DFT results

Task: estimate the DFT (r2SCAN) result for Ti$_2$WC$_2$Si (P$\bar{6}$m2).
Answer: formation enthalpy -0.7 eV/atom

Task: estimate the hybrid DFT (HSE06) result for WPt (P4/nmm).
Answer: formation enthalpy -0.2 eV/atom